Computed values

PBE0-D3(BJ)/SMD//B3LYP-D4 gives the aqueous cleavage of the Si-O bond of Si(OH)3-OSi(OH)3 (a cluster model of SiO2) by acid hydrolysis with H3O⁺ (1 further explicit water, etchant at 1 mol/L, associative path) (remark: this method missed its lab check; with so few waters the separated reactants lie too high, so the etchant seems too reactive) a Gibbs free energy of activation ΔG‡ at 25 °C for the greatest climb from the reactants or any previously reached minimum of 84.9 kJ/mol and a log10 of the Eyring rate constant per bond (s⁻¹) at 25 °C and 1 M etchant of -2.1.
HSE gives a C dangling bond (backed by three Si) with added H near the interface of nitrided SiO2 on the polar faces of 4H-SiC (1.0 Å into the 4H-SiC from interface 2, the C face, (000-1), of 4H-SiC against nitrided SiO2) (remark: one site in one model; a lower structure may be missing; this method missed its lab check) a passivation reaction energy referenced to H2 molecules, with the Fermi level at midgap of 4H-SiC (negative = exothermic) of -2.05 eV.
transition-state theory on HSE06-D3(BJ)//r2SCAN+rVV10 with a CCSD(T) cluster correction predicts that the reaction SiH2(g) + Cl* → SiH2Cl* (insertion in a surface bond) at a surface Si atom on Cl-terminated Si(110) (1.25 nm² cell) (remark: not checked against measurements; a structure isn't fully relaxed; includes the strain of a crowded layer) has a base-10 logarithm of the per-site rate (s⁻¹, per free site) of barrier crossing from the gas at 1 Torr and 400 °C of 0.2, a base-10 logarithm of the per-site rate (s⁻¹, per free site) of barrier crossing from the gas at 1 Torr and 600 °C of 0.6, a base-10 logarithm of the per-site rate (s⁻¹, per free site) of barrier crossing from the gas at 1 Torr and 800 °C of 0.9 and a base-10 logarithm of the per-site rate (s⁻¹, per free site) of barrier crossing from the gas at 1 Torr and 1000 °C of 1.2.
B3LYP-D4/C-PCM with no outer waters gives the aqueous species Bi(C2H6O7P2)(H2O)6⁺ (dodecahedral, singlet, ligand bound by 2 phosphoryl O, protonated at alcohol O and phosphoryl O ×2; ligand, in any protonation state: 1-hydroxyethane-1,1-diphosphonate) a distance from the most positive H to its bonded O atom of 0.974 Å, a zero-point vibrational energy of 663.3 kJ/mol and a coordination number of bismuth of 8.
r²SCAN gives diffusion of the W vacancy along the coincidence interface of tetragonal WSi2(110) with Ti-terminated TiN(111) (matched at 4:9 surface cells, rotated by 0.2°, TiN strained by 1.2% and 0.4%) (remark: this method missed its lab check; an idealized interface) a point-defect segregation energy from bulk WSi2 (negative if exothermic) of -1.84 eV.
PBEsol ΔSCF on r2SCAN+rVV10 geometries gives a C atom (in C5O5W; bonded to O and W, and to 3 Ru of the surface) of reacted W(CO)6 (split into C5O5W (on Ru) and CO (on Ru)) on uncovered (0001) face of ruthenium (coverage 0.99 per nm²) (remark: its lab check passed, but had no case like this; other products may be lower) a BE(C 1s) relative to the Fermi edge with single-line experimental calibration of 285.26 eV.
r²SCAN predicts that a Ti interstitial in cubic GaAs (in its lowest form at each charge) has an isotropic elastic dipole in charge state +1 with the Fermi level at the VBM (positive for lattice expansion) of 6.1 eV.
scalar-relativistic MP2 gives the isolated neutral He–Xe diatomic system (lowest electronic state found, spin-unrestricted) (remark: unlike r2SCAN's) a net number of unpaired electrons at 0.45 Å of 2.
rev-vdW-DF2 predicts that SiFI2 on Si-terminated TaSi2(10-12) (remark: this method missed its lab check; some starts fell apart, so it may be short-lived) has a reaction energy of formation from gaseous HF, SiH4, HI and H2 of -3.84 eV.
PBEsol (partly with r2SCAN force constants) + T-matrix and Boltzmann transport gives a vacancy on Ga's site in zinc blende GaP (F-43m) (charge -3, no free-carrier scattering, 1e20 defects/cm³) (remark: the same calculation in r2SCAN missed its lab check on dopants that give free carriers; the defect's scattering is probably a little low; the change in the bonds probably reaches beyond the atoms calculated; from a small supercell, whose images affect the defect strongly; a lower structure may have been missed; this charge state may not be the stable one) a relative decrease in lattice thermal conductivity κ_L at 300 K of 72 % and a defect contribution to the thermal resistivity at 300 K of 26 m K/kW.
GGA-PBEsol gives the band of the bend of SiH bonded to three C (24 modes per cell) on 4H-SiC(0001) slab with one H adsorbed on every first-layer Si atom (1.0 nm² cell) an ω_harm (intensity-weighted mean) of 724 cm^-1.
r²SCAN predicts that an O vacancy with added SH near the interface of amorphous HfO2 on amorphous In2O3 (0.6 Å into the amorphous In2O3 from interface 1) (remark: one site in one model; a lower structure may be missing; the passivant doesn't stay bonded at the defect; includes a wider rearrangement of the stack; not checked against measurements) has an energy released on binding a free SH radical with the Fermi level at the top of the amorphous In2O3 valence band of 3.27 eV and an energy required to remove the bound SH as a free radical with the electron chemical potential at mid-gap of amorphous In2O3 of 2.71 eV.